With transition-state theory on r2SCAN+rVV10, we obtain for the reaction O-H* + MoF6 → O-MoF5* + HF at a full inhibitor layer of ethanol (bound by EtOH + OH* → C2H5O* + H2O; 5.4 per nm²) on amorphous Al2O3 surface bearing 7.2 OH groups per nm² (10 Pa gas pressure, 1.11 nm² cell) (remark: not checked against measurements; from a constrained structure, not a true saddle; one patch of a glass that a learned potential made; the slab has a lower form; with estimated vibrations) a log10 of the net rate per site in s⁻¹ at 250 °C, ignoring competing reactions of 0.4, a log10 of the net rate per site in s⁻¹ at 400 °C, ignoring competing reactions of 0.1 and a log10 of the net rate per site in s⁻¹ at 550 °C, ignoring competing reactions of -0.1.